DFT results

According to ωB97M-V/SMD//B3LYP-D4, NH4⁺-assisted In–O cleavage by aqueous HF2⁻ in the In(OH)2(H2O)-OIn(OH)2(H2O) model of In2O3 (1 M pre-complexed etchant, +3 explicit H2O, new metal-ligand bond forms first) (remark: this method missed its lab check; includes the metal's uptake of water; the metal may hold too few waters; forms with a further bridge, which can be much lower, were left out) has a ΔEel(separated reactants → reactant complex) of -159.3 kJ/mol, a ΔEel(INT1, bond intact, new non-aqua ligand on the metal) vs. separated reactants of -165.6 kJ/mol, an electronic energy of TS2 (In–F bond formation) relative to separated reactants of -143.6 kJ/mol, an electronic energy, with respect to the isolated reactants, of the second intermediate with the bond unbroken and a new group other than H2O bound to the metal centre of -166.5 kJ/mol and an electronic energy change from the separated reactants to transition state 3 (In-O bond dissociation) of -134.5 kJ/mol.

At the ωB97M-V/SMD//B3LYP-D4 level, the aqueous cleavage of the Si-H bond of Si-H at a corner of a ten-atom cage cut from silicon and capped with H, as on a (111) face (a cluster model of silicon) by OH⁻ with N(CH3)4⁺ (3 extra explicit H2O, [preassociated etchant] = 1 M, associative mechanism) (remark: this method missed its lab check) shows a ΔEel(separated reactants → reactant complex) of -35.4 kJ/mol, an Eel(TS1, Si-O formation) − Eel(separated reactants) of -15.0 kJ/mol, an electronic energy of the first intermediate (adduct) relative to the separated reactants of -47.0 kJ/mol, a relative electronic energy of TS2 (Si-H scission, separated reactants as zero) of 8.9 kJ/mol, a ΔEel(separated reactants → IM2, bond broken and new group on the central atom) of -2.7 kJ/mol and a ΔEel of the H-transfer transition state TS3 vs. separated reactants of 0.1 kJ/mol.

According to ωB97M-V/SMD//B3LYP-D4, the Si(OH)3-Si(OH)3/HF2⁻ etch reaction (silicon cluster model, Si-Si bond breaking, aqueous) (extra explicit waters: 3, etchant: 1 M, mechanism: associative) (remark: this method missed its lab check) has a ΔEel(separated reactants → reactant complex) of -77.7 kJ/mol, an Eel(TS1, Si-F formation) − Eel(separated reactants) of -49.3 kJ/mol, an electronic energy of the first intermediate (adduct) relative to the separated reactants of -61.0 kJ/mol, an electronic energy of TS2 (Si–Si bond cleavage) relative to separated reactants of -12.5 kJ/mol, a ΔEel(separated reactants → IM2, bond broken and new group on the central atom) of -40.4 kJ/mol and a ΔEel of the H-transfer transition state TS3 vs. separated reactants of -23.7 kJ/mol.

At the ωB97M-V/SMD//B3LYP-D4 level, the aqueous cleavage of the Ti-N bond of Ti(NH2)3-NHTi(NH2)3 (a cluster model of a nitrogen-rich nitride of Ti) by acid hydrolysis with H3O⁺ (hydrolysis reaction, 3 additional explicit waters, etchant concentration 1 mol/L) (remark: this method missed its lab check; includes the metal's uptake of water; the metal may hold too few waters; forms with a further bridge, which can be much lower, were left out) shows a ΔEel(separated reactants → reactant complex) of -630.1 kJ/mol, a ΔE_elec(TS, Ti–N cleavage) vs. separated reactants of -579.6 kJ/mol and an electronic energy of the product complex relative to the isolated reactants of -622.8 kJ/mol.

According to ωB97M-V/SMD//B3LYP-D4, the Zr–N hydrolysis step in wet etching of surface-oxidized zirconium nitride by pure water (ZrF3-NH2 cluster) (hydrolysis in pure water, 3 additional explicit water molecules) (remark: this method missed its lab check; includes the metal's uptake of water; the metal may hold too few waters) has a ΔEel(separated reactants → reactant complex) of -199.8 kJ/mol, a ΔE_elec(TS, Zr–N cleavage) vs. separated reactants of -162.2 kJ/mol and an electronic energy of the product complex relative to the isolated reactants of -203.1 kJ/mol.

According to ωB97M-V/SMD//B3LYP-D4, NH2O⁻ attack on cluster-modeled low-k organosilicate (Si(OSiH3)(OH)2-CH3) in water with Si-C bond rupture (extra explicit waters: 3, etchant: 1 M, mechanism: associative) (remark: this method missed its lab check) has a ΔEel(separated reactants → reactant complex) of -88.9 kJ/mol, an Eel(TS1, Si-O formation) − Eel(separated reactants) of -40.3 kJ/mol, an electronic energy of the adduct intermediate relative to the separated reactants of -64.3 kJ/mol, an E_elec(TS2, Si–C breaking and H transfer) − E_elec(separated reactants) of 69.1 kJ/mol and an electronic energy of the product complex relative to the isolated reactants of -155.3 kJ/mol.

At the ωB97M-V/SMD//B3LYP-D4 level, peracetic acid-mediated oxidation of the Si–H bond of SiH(GeH3)(OH)-H (a molecular model of SiGe) in water (explicit solvation by 3 extra waters, 1 molar etchant, oxidation in more than one elementary step) (remark: this method missed its lab check) shows a ΔEel(separated reactants → reactant complex) of -35.6 kJ/mol, an electronic energy ΔE of transition state 1 (2 hydrogen transfers and Si–O bond formation) referenced to the free reactants of 15.2 kJ/mol, an electronic energy of the first intermediate (adduct) relative to the separated reactants of 7.6 kJ/mol, a ΔE(TS2, 2 H transfers) relative to separated reactants of 8.2 kJ/mol, an electronic energy of the second reaction intermediate (adduct) measured from the reactants at infinite separation of -25.4 kJ/mol and an electronic energy of the third transition state relative to the separated reactants (H-O forms, Si-H breaks, O-O breaks and 3 H transfers) of 47.3 kJ/mol.

According to ωB97M-V/SMD//B3LYP-D4, the oxidative attack of H2O2 on the Al–N bond of the Al(OH)2(H2O)–NH2 cluster model of AlN in water (explicit solvation by 3 extra waters, 1 molar etchant, oxidation in more than one elementary step) (remark: this method missed its lab check; includes the metal's uptake of water; the metal may hold too few waters) has a ΔEel(separated reactants → reactant complex) of -67.6 kJ/mol, an electronic energy ΔE of transition state 1 (2 hydrogen transfers and Al–O bond formation) referenced to the free reactants of 9.5 kJ/mol, an electronic energy change from separated reactants to the intermediate in which the metal has gained a ligand other than water and the bond is still intact of -54.8 kJ/mol and an electronic energy of the product complex relative to the isolated reactants of -154.6 kJ/mol.